DFT results

formula	case	theory	solute-to-nearest-Ni distance for the Mn solute [Å]	solute-to-nearest-Si distance for the Mn solute [Å]	net Bader charge of the Mn solute [e]	μ_Hirshfeld(Mn solute) [μB]	Mn solute Voronoi volume [Å^3]
Mn on the Si site at the (101) twin boundary in MnP-type NiSi	most stable site, one solute atom per 1.01 nm²	DFT-r2SCAN	2.44	2.70	0.83	3.93	14.8